{"compound": "amorphous In-Zn-O with In:Zn = 2:1", "system": "O atom (bonded to 2 In and 1 Zn at 2.01 to 2.10 Å), defect-free quenched configuration #4", "method": "LAK on r2SCAN geometries", "remark": "such values missed their lab check; a learned potential made the glass", "oxygen-17 quadrupolar coupling C_Q [MHz]": 4.73}